## Sr4YTe5 (110) [I4/m], film thickness 21.7 Å
DFT (r2SCAN) results
average nearest-neighbor distance ⟨dNN⟩: 3.191 Å
film thickness t from the outermost nuclear positions: 20.46 Å
shortest interatomic distance d_min: 3.113 Å

## gold(I) iodide (AuI) [C2/m], freestanding sheet, 4-layer
rVV10 results
average nearest-neighbor distance ⟨dNN⟩: 2.669 Å
thickness excluding van der Waals radii: 22.76 Å
mean interlayer d-spacing: 6.337 Å

## ordered Ta0.5Nb0.5Co (010) [P2_1/m], film thickness 5.9 Å
DFT (r2SCAN) results
average nearest-neighbor distance ⟨dNN⟩: 2.449 Å
film thickness t from the outermost nuclear positions: 4.055 Å
shortest interatomic distance d_min: 2.430 Å

## BaSrMgIn [F-43m], (110) surface, 8.8 Å film
DFT (r2SCAN) results
average nearest-neighbor distance ⟨dNN⟩: 3.544 Å
film thickness t from the outermost nuclear positions: 6.250 Å
shortest interatomic distance d_min: 3.454 Å

## LaCoGeN (100) [P4/nmm], film thickness 5.7 Å
DFT (r2SCAN) results
average nearest-neighbor distance ⟨dNN⟩: 2.076 Å
film thickness t from the outermost nuclear positions: 4.191 Å
shortest interatomic distance d_min: 1.872 Å

## ScBiS2 (010) [C2/c], film thickness 3.6 Å
DFT (r2SCAN) results
average nearest-neighbor distance ⟨dNN⟩: 2.534 Å
film thickness t from the outermost nuclear positions: 2.214 Å
shortest interatomic distance d_min: 2.429 Å

## Ga2BAs2Sb (100) [Imm2], film thickness 9.7 Å
hybrid DFT (HSE06) results
average nearest-neighbor distance ⟨dNN⟩: 2.227 Å
film thickness t from the outermost nuclear positions: 8.266 Å
shortest interatomic distance d_min: 2.021 Å

## CrIrCo2 (110) [Cmcm], film thickness 8.8 Å
DFT-PBEsol results
remark: doubtful
average nearest-neighbor distance ⟨dNN⟩: 2.421 Å
film thickness t from the outermost nuclear positions: 7.233 Å
shortest interatomic distance d_min: 2.365 Å

## ordered Ta0.5Nb0.5W (110) [Fm-3m], film thickness 11.3 Å
DFT (r2SCAN) results
average nearest-neighbor distance ⟨dNN⟩: 2.755 Å
film thickness t from the outermost nuclear positions: 9.101 Å
shortest interatomic distance d_min: 2.732 Å

## Pt2Cu (0001) [P6_3/mmc], film thickness 13.2 Å
DFT (r2SCAN) results
average nearest-neighbor distance ⟨dNN⟩: 2.631 Å
film thickness t from the outermost nuclear positions: 10.87 Å
shortest interatomic distance d_min: 2.627 Å

## Tl2Cu2ZrS4 (010) [C2/m], film thickness 7.4 Å
hybrid DFT (HSE06) results
average nearest-neighbor distance ⟨dNN⟩: 2.461 Å
film thickness t from the outermost nuclear positions: 6.607 Å
shortest interatomic distance d_min: 2.239 Å

## RbCrI3 (100) [C2/m], film thickness 20.4 Å
DFT (r2SCAN) results
average nearest-neighbor distance ⟨dNN⟩: 2.961 Å
film thickness t from the outermost nuclear positions: 18.39 Å
shortest interatomic distance d_min: 2.753 Å